DFT results

a bilayer of MoSiGeN4 (N-Si-N-Mo-N-Ge-N from the bottom) on WSi2N4 sliding from AbBcBbA BcCaCcB to AbBcBbA CaAbAaC stacking (sites lettered from the bottom, anions in capitals, strained to a common lattice) was studied in HSE06-D3(BJ) on r²SCAN+rVV10 geometries (remark: not checked against measurements), where its change in the electrostatic potential rise from the vacuum below to the vacuum above equals -282.5 mV and its half the magnitude of the change in 2D out-of-plane polarization on switching equals 1.251 pC/m.
Within HSE06-D3(BJ) on r²SCAN+rVV10 geometries, a bilayer of WSSe (Se-W-S from the bottom) on WSSe (S-W-Se from the bottom) sliding from AbA BcB to AbA CaC stacking (+4% in-plane biaxial strain, sites labeled bottom to top, uppercase for anions and lowercase for cations) (remark: not checked against measurements) is found to have a change in the electrostatic potential rise from the vacuum below to the vacuum above of 92.0 mV and a half the magnitude of the change in 2D out-of-plane polarization on switching of 0.407 pC/m.
Within HSE06-D3(BJ) on r²SCAN+rVV10 geometries, a MoGe$_2$N$_4$ homobilayer, layers parallel, sliding from AbBcBbA BcCaCcB into AbBcBbA CaAbAaC stacking (stacking written from the bottom layer up, anion sites capitalized) (remark: not checked against measurements) is found to have a change in the electrostatic potential rise from the vacuum below to the vacuum above of -241.3 mV and a half the magnitude of the change in 2D out-of-plane polarization on switching of 1.068 pC/m.
a MoSi$_2$N$_4$ homobilayer, layers parallel, sliding from AbBcBbA BcCaCcB into AbBcBbA CaAbAaC stacking (8 GPa pressure applied perpendicular to the layers, first letter is the lowest site, anion sites in capitals) was studied in HSE06-D3(BJ) on r²SCAN+rVV10 geometries (remark: not checked against measurements), where its change in the electrostatic potential rise from the vacuum below to the vacuum above equals -659.5 mV and its half the magnitude of the change in 2D out-of-plane polarization on switching equals 2.920 pC/m.
a bilayer of SnSSe (S-Sn-Se from the bottom) on ZrSe2 sliding from AbC AcB to AbC BaC stacking (sites lettered from the bottom, anions in capitals, strained to a common lattice) was studied in LDA (remark: not checked against measurements; rough, as the gap is nearly or fully closed), where its change in the electrostatic potential rise from the vacuum below to the vacuum above equals -190.2 mV, its half the magnitude of the change in 2D out-of-plane polarization on switching equals 0.842 pC/m, its sliding barrier out of AbC AcB stacking equals 27.24 meV per unit cell, its sliding barrier per area out of AbC AcB stacking equals 2.295 meV/Å^2, its sliding barrier out of AbC BaC stacking equals 8.02 meV per unit cell and its peak sliding shear stress from the AbC AcB stacking configuration equals 482 MPa.
a bilayer of ZrSSe (Se-Zr-S from the bottom) on GaSe sliding from AbbA BcA to AbbA CaB stacking (sites lettered from the bottom, anions in capitals, strained to a common lattice) was studied in HSE06-D3(BJ) on r²SCAN+rVV10 geometries (remark: not checked against measurements), where its change in the electrostatic potential rise from the vacuum below to the vacuum above equals 82.4 mV and its half the magnitude of the change in 2D out-of-plane polarization on switching equals 0.365 pC/m.
ZrSSe(S-Zr-Se)/PtSe$_2$ on sliding AbC AcB → AbC BaC, ZrSSe on top and its atoms listed from the bottom (stacking listed bottom to top, anions in uppercase, layers strained to a common in-plane lattice constant) was studied in HSE06-D3(BJ) on r²SCAN+rVV10 geometries (remark: not checked against measurements), where its change in the electrostatic potential rise from the vacuum below to the vacuum above equals -79.2 mV and its half the magnitude of the change in 2D out-of-plane polarization on switching equals 0.351 pC/m.
Within HSE06-D3(BJ) on r²SCAN+rVV10 geometries, a bilayer of GaSe-type Ga2SSe (S-Ga-Ga-Se from the bottom) on H-MoTe2 sliding from AbA BccB to AbA CaaC stacking (stacking listed bottom to top, anions in uppercase, layers strained to a common in-plane lattice constant) (remark: not checked against measurements) is found to have a change in the electrostatic potential rise from the vacuum below to the vacuum above of 47.7 mV and a half the magnitude of the change in 2D out-of-plane polarization on switching of 0.211 pC/m.